With r²SCAN+rVV10, we obtain for BaSr3Cu2O4Se2 (I4mm) a formation energy of -2.11 eV atom⁻¹.
With DFT-PBEsol, we obtain for BaCaBeSb2 (Cmc21) (biaxial ε∥ = +0.8%, (100) plane) an energy difference ΔE with respect to the unstrained lattice of 0.810 meV atom⁻¹ and an avg. in-plane stress (+ = tension) of 0.557 GPa.
Calculations on Ga2TeS4 (C2/m) with vdW-DF2 yield a volume per atom of 27.0 A^3/atom.
With MACE-MPA-0 (machine-learned potential), we obtain for Ba2RuCuN (P4/mmm) a volume per atom of 26.3 A^3/atom.